Simulation summary

formula & space group & case & functional & calculated energy band gap [eV] \\
\hline
NbTaLi$_2$O$_6$ & P4/m, tetragonal & - & HSE06@PBE & 3.86 \\
Ba2TiSnO6 & P4mm & +2% biaxial strain in the (001) plane & DFT (r2SCAN) & 2.42 \\
Sn$_3$ZrC$_4$ & P$\bar{4}$3m, cubic & +1.5% strain along [001], no Poisson relaxation & HSE06@PBE & 2.61 \\
GaBP$_2$ & P3m1, trigonal & - & DFT (PBEsol) & 0.25 \\